First-principles data

crystal	space group	case	method	remark	result
NiAl5	P-3m1	-	EAM (force field)	-	min. optical phonon freq. at Γ (imag. as negative) 61.78 cm-1
ruthenium titanium nickel germanide (RuTi3Ni4Ge4)	No. 156	-	PET-OMat-S (machine-learned potential)	-	min. optical phonon freq. at Γ (imag. as negative) 24.72 cm-1
Au2Ag2Ga intermetallic	No. 15	-	PET-OMat-S (machine-learned potential)	-	min. optical phonon freq. at Γ (imag. as negative) 22.01 cm-1
Ru9Pt	P-6m2	-	MACE-MPA-0 (machine-learned potential)	-	min. optical phonon freq. at Γ (imag. as negative) 51.25 cm-1
CuBaSeO6	No. 149	-	MACE-MPA-0 (machine-learned potential)	-	min. optical phonon freq. at Γ (imag. as negative) 77.09 cm-1
TiTaNiGa5 intermetallic	No. 123	-	GGA-PBEsol	-	min. optical phonon freq. at Γ (imag. as negative) 57.91 cm-1
SiSn	No. 186	biaxial ε∥ = +3%, (0001) plane	r²SCAN	-	min. optical phonon freq. at Γ (imag. as negative) 52.82 cm-1
CuLuP2Se6	No. 163	-	PET-OMAD-S+D3(BJ) (machine-learned potential)	-	min. optical phonon freq. at Γ (imag. as negative) -62.41 cm-1
francium palladium fluoride (Fr2PdF5)	No. 123	-	PET-MAD-S 1.6 (machine-learned potential)	-	min. optical phonon freq. at Γ (imag. as negative) 44.22 cm-1
Ce2Cu2AlGa5	Amm2	-	PET-OMat-S (machine-learned potential)	-	min. optical phonon freq. at Γ (imag. as negative) 54.62 cm-1
ZrSiC2	No. 25	-	rev-vdW-DF2	-	min. optical phonon freq. at Γ (imag. as negative) 165.3 cm-1
C10H8I2N2Pt	C2/c	-	rVV10	-	min. optical phonon freq. at Γ (imag. as negative) 14.44 cm-1
Ga6InN4Sb3	No. 8	-	PET-OMat-S (machine-learned potential)	-	min. optical phonon freq. at Γ (imag. as negative) -34.18 cm-1
tin lead silicide (Sn5Pb4Si3)	No. 156	-	PET-OMat-S (machine-learned potential)	-	min. optical phonon freq. at Γ (imag. as negative) 17.07 cm-1
CoNi2Pd2 intermetallic	No. 139	-	MACE-MPA-0 (machine-learned potential)	-	min. optical phonon freq. at Γ (imag. as negative) 99.32 cm-1
Mg2GaBiO6	R3	-	GGA-PBEsol	-	min. optical phonon freq. at Γ (imag. as negative) 174.3 cm-1; mean electronic dielectric constant ε∞ 5.234; n∞ (orientational average) 2.288
Mg2Sc2Au intermetallic	No. 139	-	GGA-PBEsol	-	min. optical phonon freq. at Γ (imag. as negative) 73.28 cm-1
La3Ga intermetallic	No. 123	-	HSE	doubtful: it relaxed to a cell whose proportions differ from the given one's by over 8%	min. optical phonon freq. at Γ (imag. as negative) 53.61 cm-1
lithium sodium aluminum selenide (LiNaAl2Se4)	No. 121	-	PET-MAD-S 1.6 (machine-learned potential)	-	min. optical phonon freq. at Γ (imag. as negative) 79.51 cm-1
K2Na2PoSe	P4/nmm	-	GGA-PBEsol	-	min. optical phonon freq. at Γ (imag. as negative) 22.38 cm-1
Ga4PAsSb2	Amm2	-	LDA	-	min. optical phonon freq. at Γ (imag. as negative) 44.44 cm-1
calcium cobalt nickel germanide (CaCoNiGe2)	No. 119	-	PET-OMat-S (machine-learned potential)	-	min. optical phonon freq. at Γ (imag. as negative) 115.0 cm-1
Nb4Mo3Ru2 intermetallic	No. 164	-	PET-OMat-S (machine-learned potential)	-	min. optical phonon freq. at Γ (imag. as negative) 120.5 cm-1
Au2ZnGa3 intermetallic	No. 224	-	GGA-PBEsol	-	min. optical phonon freq. at Γ (imag. as negative) 47.45 cm-1
Hg2BeSSe2	No. 156	-	PET-OMat-S (machine-learned potential)	-	min. optical phonon freq. at Γ (imag. as negative) -202.6 cm-1
beta-Cu2BaS2	-	-1.5% strain applied along the [110] axis	vdW-DF-cx	-	min. optical phonon freq. at Γ (imag. as negative) 80.20 cm-1
Pb2BaP2O8	No. 160	-	GGA-PBEsol	-	min. optical phonon freq. at Γ (imag. as negative) -43.14 cm-1; mean electronic dielectric constant ε∞ 4.196; n∞ (orientational average) 2.048; birefringence (ne − no) -0.054
Fe7Ni2 intermetallic	No. 162	-	MEAM (force field)	-	min. optical phonon freq. at Γ (imag. as negative) 97.23 cm-1
Ba4AsS3	No. 221	-	PET-MAD-S 1.6 (machine-learned potential)	-	min. optical phonon freq. at Γ (imag. as negative) 63.60 cm-1
MgCo2 intermetallic	No. 227	-	MACE-MPA-0 (machine-learned potential)	-	min. optical phonon freq. at Γ (imag. as negative) 118.6 cm-1
copper cadmium indium selenide (Cu2CdIn2Se5)	No. 8	-	GGA-PBEsol	-	min. optical phonon freq. at Γ (imag. as negative) 35.79 cm-1
TaSn3SSe7	P3m1	-	rVV10	-	min. optical phonon freq. at Γ (imag. as negative) 15.36 cm-1